Calculated properties

1. AsP4TaO10 in Pc: DFT (PBE) mean As-site bond distance (CN = 2) 1.822 Å